W4Pd in Fmmm, No. 69
functional: MACE-MPA-0 (machine-learned potential)
energy of formation: 0.08 eV per atom

Pt3C in P6322
functional: rSCAN
energy of formation: 0.37 eV per atom